La₂Ni₃IrGe₄ (space group P-4m2) by r2SCAN => maximum ρλ over the transport axes 40.9 ×10⁻¹⁶ Ω m², transport spin polarization 5 %
ZrPdZn (space group Immm) by r2SCAN => maximum ρλ over the transport axes 15.7 ×10⁻¹⁶ Ω m²
ScPd₅Si (space group P4/mmm) by r2SCAN => maximum ρλ over the transport axes 30.3 ×10⁻¹⁶ Ω m²
MnPdAs (space group P2₁/m) by r2SCAN => maximum ρλ over the transport axes 39.0 ×10⁻¹⁶ Ω m²
URuGa (space group P-62m) by r2SCAN => maximum ρλ over the transport axes 22.9 ×10⁻¹⁶ Ω m², transport spin polarization -59 %
AlTa₆C₃S₆ (space group C2/m) by r2SCAN => maximum ρλ over the transport axes 68.5 ×10⁻¹⁶ Ω m²
PtTe₂Br (space group C2/m) by r2SCAN+rVV10 => maximum ρλ over the transport axes 26.0 ×10⁻¹⁶ Ω m²
TaGe₂ (space group P6₂22) by r2SCAN => maximum ρλ over the transport axes 19.7 ×10⁻¹⁶ Ω m²
YIr₂In₇ (space group I4/mmm) by r2SCAN => maximum ρλ over the transport axes 16.9 ×10⁻¹⁶ Ω m²
Fe2Ru4GaAl (space group P4/mmm) by r2SCAN => maximum ρλ over the transport axes 14.2 ×10⁻¹⁶ Ω m²
Ce2PtP2O (space group C2/m) by r2SCAN => maximum ρλ over the transport axes 116 ×10⁻¹⁶ Ω m²
Ba₂UCu₂As₄ (space group C2/m) by r2SCAN+rVV10 => maximum ρλ over the transport axes 133 ×10⁻¹⁶ Ω m²
TiTa5Mn6 (space group Cmmm) by r2SCAN => maximum ρλ over the transport axes 15.8 ×10⁻¹⁶ Ω m²
Au₈AlGe₂ (space group Immm) by r2SCAN => maximum ρλ over the transport axes 22.5 ×10⁻¹⁶ Ω m²
Ba2IrPd3Sb4 (space group P-4m2) by r2SCAN => maximum ρλ over the transport axes 108 ×10⁻¹⁶ Ω m²
TaNb₂Zn (space group P4mm) by r2SCAN => maximum ρλ over the transport axes 10.7 ×10⁻¹⁶ Ω m²